DFT results

O vacancy next to 2 substitutional N on 2 neighboring O sites, near the interface of amorphous HfO2 on amorphous InGaZn4O7, 0.6 Å into the a-InGaZn4O7 from interface 1 by HISS (remark: one site in one model; a nearby site is lower; a lower state of another sort isn't counted; includes a wider rearrangement of the stack; a lower structure may be missing; the defect moves or rebonds away from this site; not checked against measurements) => ΔE_pass vs. gas-phase N2 and O2 molecules, negative if exothermic, EF at the mid-gap of a-InGaZn4O7 6.89 eV
monoclinic ZrO2, Ag_Zr center, minimum-energy configuration at every charge state by HSE06 hybrid DFT (remark: not checked against measurements) => relaxation volume of the defect with charge -1, electron chemical potential at the VBM 3.0 Å^3, relaxation volume for q = -1, EF at the CBM 3.5 Å^3, formation energy shift per percent of tensile biaxial (001) strain, q = -1, at EF = EV -148 meV/%, strain derivative of the defect formation energy under uniaxial tension along [100], charge state -1, Fermi level at the VBM -20 meV/%
ordered Hf0.5Zr0.5O2 (space group Pc), Ga_Hf center, polar orthorhombic phase, Hf and Zr in alternate (001) planes, charge -2, spin 1/2, about C1 symmetry, nucleus: Hf with 7 O at 2.01 to 2.28 Å, 3.57 Å from the atom with the most spin by HSE06 hybrid DFT (remark: this charge is never the stable one; the isotropic part lacks core polarization) => ¹⁷⁷Hf isotropic hyperfine parameter a_iso 2.35 MHz, axial hyperfine constant b of hafnium-177 with A∥ = a + 2b 0.69 MHz
RuAl (space group Pm-3m), (4 4 -1) surface plane, unreconstructed vicinal with (110) terraces, minimum-energy edge termination in PBEsol with chemical potentials halfway between their limits, least coordinated site 7-coordinate Al, 0.5 extra Al per repeat compared with bulk and terraces by LDA on rescaled PBEsol geometries (remark: not checked against measurements) => vacuum work function 4.90 eV
β-Si3N4(0001) with 6.0 NH2 and 6.0 NH per nm², Cl atom (in ClH7HfN3Si; bonded to Si; accepting an H bond from N) of the adsorbed product of the step Hf-N-H* + SiH2Cl2 → Hf-N-SiH2Cl* + HCl (earlier: HfCl4 binds at N-H and loses Cl as HCl, then NH3 replaces the grafted group's Cl with NH2, releasing HCl (three times)), coverage 0.67 per nm² by HSE06 ΔSCF on r2SCAN+rVV10 geometries (remark: not checked against measurements; the product may have lower forms) => Cl 2p3/2 BE shift (reference: Cl attached to Si in SiH2Cl2 vapor) -5.52 eV
vapor-phase GeH2(NH3) splitting into neutral GeH2 and NH3 fragments by PBE0-D3(BJ)//ωB97X-D3(BJ) (remark: not checked against measurements) => bond dissociation energy (BDE) at 0 K 0.98 eV
the reaction C2H4* → CH2CH* + H* on Rh(111) by rev-vdW-DF2 (remark: not checked against measurements) => reaction energy with each species adsorbed separately -0.07 eV
PtI2 adsorbed on Si-terminated PtSi(011) (axes b < a < c) by rev-vdW-DF2 => change in zero-point energy upon adsorption 0.02 eV, Bader net charge Q_ads -1.02 e, Δφ on adsorption at 1.58 nm² per adsorbate -0.16 eV, largest harmonic frequency of the adsorbed species 141 1/cm
tetragonal SrTiO3 (space group I4/mcm), vacancy of Ti next to interstitial H, charge -3, atom: Sr with 12 O at 2.55 to 3.01 Å, 3.2 Å from the defect by HSE06 ΔSCF on r2SCAN geometries (remark: such values missed their lab check, which had only other elements) => Sr 3d core-level binding energy shift from the defect-free crystal 0.03 eV
Si-CH3-terminated amorphous SiO2 (4.1 groups per nm²), RuO4 adsorbed, 1.45 nm² of surface per supercell by transition-state theory on optB88-vdW//r2SCAN+rVV10 (remark: not checked against measurements; a lower, reacted state exists; one patch of a glass that a learned potential made; the slab may have a lower form) => activation energy for molecular desorption from the Arrhenius equation at 250 °C 0.54 eV, log10(k_des/s⁻¹) for molecular desorption at 150 °C 8.8, log10(k_des/s⁻¹) for molecular desorption at 250 °C 10.0, log10(k_des/s⁻¹) for molecular desorption at 350 °C 10.9, log10(k_des/s⁻¹) for molecular desorption at 450 °C 11.4
amorphous phase of In-Ga-Zn-O with 4:2:3 cation stoichiometry, In atom (neighbours O at 2.02, 2.14, 2.16, 2.20 and 2.24 Å; nearest metal Zn at 2.99 Å; 2.41 Å from the defect) at an O vacancy (charge +1; the missing O was bonded to 4 In; nearest metals In at 2.2 Å, In at 2.3 Å, In at 2.4 Å, In at 2.5 Å and In at 3.2 Å) by LAK on r2SCAN geometries (remark: a learned potential made the glass; it may ionize in a larger cell; this form is never the stable one in HSE06) => atomic s spin population ρs in the PAW sphere 0.018 electrons, p spin population ρp inside the atom's PAW sphere 0.013 electrons, spin-up minus spin-down d occupation in the atom's PAW sphere 0.004 electrons
the reaction CH3CHC* → CH2CHC* + H* on Ni/Si-terminated NiSi(111) by harmonic transition-state theory on RPBE//rev-vdW-DF2 => log10 of the forward rate constant in s⁻¹ at 200 °C 1.0, log10 of the forward rate constant in s⁻¹ at 300 °C 3.2, log10 of the forward rate constant in s⁻¹ at 400 °C 4.7, 300 °C reverse rate constant per site at unit coverages, log10(k/s⁻¹) 3.6
Al(C2H5)Cl2* → AlCl2* + C2H5* on Al-terminated Al3Ta(110) by harmonic transition-state theory on optB88-vdW//rev-vdW-DF2 (remark: the same calculation in rev-vdW-DF2 missed its lab check on barriers; the saddle is mainly another motion than the bond's breaking) => log10 of the forward rate constant in s⁻¹ at 200 °C 5.3, log10 of the forward rate constant in s⁻¹ at 300 °C 6.6, log10 of the forward rate constant in s⁻¹ at 400 °C 7.4, 300 °C reverse rate constant per site at unit coverages, log10(k/s⁻¹) 10.9, log₁₀ of the surface reaction probability per collision from the gas phase at 300 °C 0.0
reaction tmeda* → CH3N(CH2)CH2CH2N(CH3)CH3* + H* on Si-terminated CoSi2(111), tmeda: tetramethylethylenediamine by rev-vdW-DF2 => length of the breaking C-H bond in the transition state 1.49 angstrom, magnitude of the TS imaginary frequency with the slab atoms held fixed 928 1/cm, total net Bader charge of the adsorbed species in the TS geometry -0.31 e, ΔZPE‡ (forward) -0.16 eV
rutile TiO2 with 1 Ga for Ti and 1 interstitial H in 16 formula units, lowest arrangement found, stress-free, space group P1, the ideal rutile cell's axes a ≤ b by r2SCAN+rVV10 (remark: this method missed its lab check; the rutile cell can't hold a distortion that may lower it; the cell is polar, so this may be a frozen ferroelectric's response; undoped rutile TiO2 comes out much too soft) => polar soft-mode frequency ωSM along a 80 1/cm, wavenumber of the soft transverse optical phonon polarised along b 72 1/cm, polar soft-mode frequency ωSM along c 69 1/cm, proportion of the ionic dielectric response along a arising from the soft phonon 0.12, fractional soft-mode contribution to ε_ion along b 0.17, relative contribution of the soft mode to the lattice dielectric constant along c 0.19
the gas-phase dissociative ionization e⁻ + AlH2(NHtBu) → AlH(NHtBu) + H⁺ + 2 e⁻ by PBE0-D3(BJ)//ωB97X-D3(BJ) (remark: not checked against measurements) => 0 K thermochemical limit for the reaction 17.04 eV
the reactant complex of the gas-phase ligand exchange WF6 + Al(CH3)2Cl → WClF5 + Al(CH3)2F, singlet by ωB97M-V//ωB97X-D3(BJ) (remark: not checked against measurements) => enthalpy relative to the separated reactants at 298 K -21.7 kJ/mol
InGaZnO4 (space group P2/m), Au_Ga center, ordered cations, ground-state configuration in each charge state by HSE06 hybrid DFT (remark: not checked against measurements) => relaxation volume of the defect with charge +1, electron chemical potential at the VBM 9.6 Å^3, relaxation volume for q = +1, EF at the CBM 13.3 Å^3
gas-phase DEA reaction MnCl(CO)5 + e⁻ → Mn(CO)5⁻ + Cl by ωB97M-V//ωB97X-D3(BJ) (remark: not checked against measurements; far from the other functionals; the double hybrid and the other functionals disagree) => 0 K thermochemical limit for the reaction 1.16 eV
the gas-phase dissociative ionization e⁻ + CF3CF2CH3 → CH3CF2 + CF3⁺ + 2 e⁻, parent molecule: 1,1,1,2,2-pentafluoropropane by PBE0-D3(BJ)//ωB97X-D3(BJ) => 0 K thermochemical limit for the reaction 12.92 eV
the reaction Mo((CH3)3CNH)(NH2)* → Mo(NH2)* + (CH3)3CNH* on Mo/N-terminated β-Mo2N(001) by harmonic transition-state theory on RPBE//rev-vdW-DF2 => 300 °C reverse rate constant per site at unit coverages, log10(k/s⁻¹) 12.2
diamond cubic Si (space group Fd-3m), Sb on Si's site next to interstitial C, charge 0, spin 1/2, about Cs symmetry, nucleus: Si with 1 C at 1.80 Å and 3 Si at 2.33 to 2.41 Å, 3.08 Å from the atom with the most spin by r2SCAN on HSE06 geometries (remark: the isotropic part lacks core polarization) => isotropic hyperfine interaction with the ²⁹Si nucleus -59.2 MHz, anisotropic ²⁹Si hyperfine constant b (A∥ = a + 2b) -1.44 MHz
the gas-phase dissociative electron attachment e⁻ + WCl5(C2H4) → WCl4(C2H4) + Cl⁻ by r2SCAN-D4//ωB97X-D3(BJ) (remark: not checked against measurements; a ground state's spin is unsure) => 0 K thermochemical limit for the reaction -1.00 eV
Nb, Nb-vacancy-assisted migration of Nb-site Mo, path: the lowest for long-range travel by RPBE (remark: a rival form or path lies close; an unconfirmed saddle; the same calculation in PBEsol missed its lab check) => volume of migration, defined as +∂Em/∂p 0.5 Å^3, strain derivative of the migration barrier for biaxial strain in the (110) plane (tensile positive), minimum over orientations -51 meV/%, maximum ∂Em/∂ε_biax over orientations, (110) plane, tensile strain positive 46 meV/%, strain sensitivity of the diffusion (migration) barrier, ∂Em/∂ε, uniaxial stress along [100], tension positive -1 meV/%
4H-SiC (space group P6_3mc), Mg_Si center, 4H polytype, charge -1, spin 1/2, on the quasi-cubic site of Si, about Cs symmetry, nucleus: C with 4 Si at 1.88 to 1.90 Å, 2.88 Å from the atom with the most spin, mean of 2 alike by DD-PBE0 on HSE06 geometries => A_iso(¹³C) 10.1 MHz, anisotropic ¹³C HFC A_aniso (A∥ = A_iso + 2A_aniso) 7.06 MHz, Voronoi spin population of the atom 0.062 electrons
gas-phase reaction PFBr2⁻ → PBr2⁻ + F by ωB97M-V//ωB97X-D3(BJ) (remark: not checked against measurements) => reaction energy for dissociation at 0 K 4.53 eV
clean Mo(110), reaction CF3COOH → C2OF3* + O* + H* (in which further bonds part too), in-plane cell area 1.12 nm², pressure of the gas 10 Pa by transition-state theory on r2SCAN+rVV10 (remark: this method missed its lab check on sticking probabilities; other bonds change too) => log10 of the net rate per site in s⁻¹ at 150 °C, ignoring competing reactions 4.4, log10 of the net rate per site in s⁻¹ at 250 °C, ignoring competing reactions 4.3, log10 of the net rate per site in s⁻¹ at 350 °C, ignoring competing reactions 4.3, log10 of the net rate per site in s⁻¹ at 450 °C, ignoring competing reactions 4.3
Al at the coincidence interface of Cu(111) with Ta-terminated trigonal Ta2N(0001), substituting on the most open Cu site, one solute atom per 0.72 nm², matched at 13:9 surface cells, rotated by 13.9°, Ta2N strained by -1.2% and -1.2% by r2SCAN meta-GGA (remark: not checked against measurements; an idealized interface, with no sites tried inside the Ta2N) => E_seg relative to a substitutional site in bulk Cu (negative if bound) -0.06 eV
ZnO, In_Zn–Cu_Zn complex, q = 0 by r2SCAN meta-GGA (remark: such values missed their lab check) => initial-state ΔBE(O 1s) vs. defect-free crystal (single atom at r = 1.2 Å from defect center) 0.01 eV, initial-state ΔBE(O 1s) vs. defect-free crystal (single atom at r = 2.0 Å from defect center) -0.34 eV, initial-state O 1s core-level shift (CLS) in binding energy vs. pristine bulk, mean over 2 atoms 2.9 Å from the defect centre 0.40 eV, initial-state O 1s core-level shift (CLS) in binding energy vs. pristine bulk, mean over 2 atoms 3.0 Å from the defect centre -0.17 eV, initial-state ΔBE(O 1s) vs. defect-free crystal (single atom at r = 3.7 Å from defect center) 0.36 eV, initial-state ΔBE(O 1s) vs. defect-free crystal (single atom at r = 4.4 Å from defect center) -0.07 eV
TaNI4(ads) → TaNI3(ads) + I(ads) on ε-TaN(10-11) (N termination) by harmonic transition-state theory on rev-vdW-DF2 (remark: this method missed its lab check on barriers) => log10 of the forward rate constant in s⁻¹ at 200 °C 12.2, log10 of the forward rate constant in s⁻¹ at 300 °C 12.2, log10 of the forward rate constant in s⁻¹ at 400 °C 12.2, 300 °C reverse rate constant per site at unit coverages, log10(k/s⁻¹) 0.8
Rh(CH2CHCH) adsorbed on RhSi(011) (MnP type, b < a < c setting) with Si termination by RPBE//rev-vdW-DF2 (remark: the same calculation in rev-vdW-DF2 missed its lab check) => energy of formation from Rh(s), CH4(g) and H2(g) 3.88 eV
Ta (space group Im-3m), in shear on (110) along [1-11], other stresses relaxed by r2SCAN meta-GGA (remark: the structure may change to another form before the highest stress) => minimum phonon frequency over q-points commensurate with a small supercell at a shear strain of 21% (excluding acoustic modes at Γ, imaginary given as negative) 0.71 THz